First-principles data

HSE predicts that a Nb–N defect pair (Nb<sub>Hf</sub>–N<sub>i</sub>) in monoclinic hafnium oxide (P2<sub>1</sub>/c) (charge +1, spin 1/2, about C1 symmetry, nucleus: Nb with 7 O at 1.98 to 2.29 Å and 1 N at 2.09 Å, part of the defect, 2.09 Å from the atom with the most spin) (remark: transition-metal guests' couplings missed their lab check; this charge is never the stable one) has an isotropic ⁹³Nb hyperfine coupling a of -25.8 MHz and an axial ⁹³Nb hyperfine coupling b (A∥ = a + 2b) of 2.44 MHz.

PBEsol on HSE06 geometries gives a Nb–Sr defect pair (NbZr–SrZr) in monoclinic zirconia (charge 0, spin 1/2, about C1 symmetry, nucleus: Nb with 7 O at 1.83 to 2.30 Å, part of the defect, 3.92 Å from the atom with the most spin) (remark: transition-metal guests' couplings missed their lab check; this charge is never the stable one) an isotropic ⁹³Nb hyperfine coupling a of -0.59 MHz and an axial ⁹³Nb hyperfine coupling b (A∥ = a + 2b) of 0.20 MHz.